Q: What does DFT (r2SCAN) give for Zn₃Au₁₂Cu in P4/mmm, no. 123?
A: The average interband contribution to Im(ε) in the 800–2500 nm range is 31.

Q: What does r2SCAN shifted to the HSE06 gap give for Sr(AsF6)2 in Pm-3m?
A: The E_onset (direct absorption, α = 10/μm) is 8.81 eV, the 589 nm absorption coefficient due to k-conserving transitions is 0.00 per μm and the photovoltaic efficiency limit of a 0.5 μm film from direct optical transitions is 0.0 %.

Task: estimate the DFT (r2SCAN) result for VLiTe₂ in C2/m, no. 12.
Answer: average interband contribution to Im(ε) in the 800–2500 nm range 7.8

Q: What does r2SCAN+rVV10 give for C₁₂H₁₂NaO₁₂Tb in C222₁, no. 20?
A: The Na-site Vzz is -0.67 ×10²¹ V/m², the asymmetry parameter of the electric field gradient at Na is 0.27, the Na quadrupolar coupling constant CQ (absolute value) is 1.68 MHz and the position of the highest-frequency peak in the sodium NQR spectrum is 0.848 MHz.

Q: What does DFT (r2SCAN) give for NiGe₂ in C2/m, no. 12?
A: The avg. Bader charge (Ni) is -0.26 e and the avg. Bader charge (Ge) is 0.13 e.

Task: estimate the DFT (r2SCAN) result for Cs2LiPO4 in Cmc21.
Answer: modulus of rigidity (G) 15.1 GPa, Young's modulus (Y) 39.2 GPa, lateral contraction ratio ν 0.30, calculated density 4.31 g cm⁻³, modulus of hydrostatic compression 31.5 GPa and AU 2.0

Task: estimate the DFT (r2SCAN) result for KCuPO₄·H₂O in P2₁/c, no. 14.
Answer: ΔEf -1.7 eV per atom

Q: What does r2SCAN+rVV10 give for YSmK₂S₄ in P2/m, no. 10?
A: The electron effective mass mn* (density of states) is 1.2 m₀, the effective conduction band density of states (300 K) is 3.4e+19 per cm³, the energy separation to the next conduction band is 0.01 eV, the hole effective mass mp* is 0.89 m₀, the hole DOS effective mass is 1.7 m₀ and the hole effective density of states (Nv) at 300 K is 5.5e+19 per cm³.

Task: estimate the DFT (r2SCAN) result for Ce₃Si₂S₈I in C2/c, no. 15.
Answer: Si-site Vzz -0.94 ×10²¹ V/m², asymmetry parameter of the electric field gradient at Si 0.44, I-site Vzz -20.0 ×10²¹ V/m², asymmetry parameter of the electric field gradient at I 0.37, I quadrupolar coupling constant CQ (absolute value) 333 MHz and position of the highest-frequency peak in the iodine NQR spectrum 97.5 MHz

Task: estimate the r2SCAN+rVV10 result for TlCdSb in Pnma, no. 62.
Answer: C44 25.4 GPa, C55 18.3 GPa and C66 20.1 GPa

Task: estimate the r2SCAN+rVV10 result for PmSCl in P2₁/c, no. 14.
Answer: shortest Pm–S bond length 2.78 Å and shortest Pm–Cl bond length 2.86 Å

Q: What does r2SCAN+rVV10 shifted to the HSE06 gap give for C24H10Cr2F4O10P2 in P-1?
A: The RI at 589 nm (vibration direction 47° from a) is 1.85, the RI at 589 nm (vibration direction 43° from a) is 1.98 and the n(589 nm) at 51° from c is 2.05.

Q: What does DFT (r2SCAN) give for PrNi5Sn in P63/mmc?
A: The occupation n_5p per Sn atom is 2.9 and the mean energy of the filled tin 5p states measured from the Fermi level is -3.67 eV.

Task: estimate the DFT (r2SCAN) result for Ru₂V₃Nb in Cmmm, no. 65.
Answer: Re(ε) at 633 nm -0.97 and optical dielectric constant (imaginary part, 633 nm) 39

Q: What does r2SCAN+rVV10 shifted to the HSE06 gap give for KPb₂C₂O₆F in P6₃/mmc, no. 194?
A: The long-wavelength index of refraction is 1.89, the optical dielectric constant is 3.56, the 589 nm refractive index is 1.93, the optical birefringence (λ → ∞) is 0.204, the refractive-index anisotropy at 589 nm is 0.221 and the Abbe number Vd is 32.

Task: estimate the DFT (r2SCAN) result for AgCu₆Pd in P4/mmm, no. 123.
Answer: σ_abs/V for a small spherical nanoparticle in water at λ = 400–700 nm 24 μm²/μm³ and σ_abs/V for a small spherical nanoparticle in water at λ = 700–1350 nm 3.1 μm²/μm³